Computed values

When Fe on Y's site in YAG (Y3Al5O12) (Ia-3d) is calculated with DFT (r2SCAN), the Bader charge of the Fe atom (defect charge +1) is 1.90 e, the Bader charge of the Fe atom (defect charge 0) is 1.85 e, the Bader charge of the Fe atom (defect charge -1) is 1.44 e and the Bader charge of the Fe atom (defect charge -2) is 0.93 e.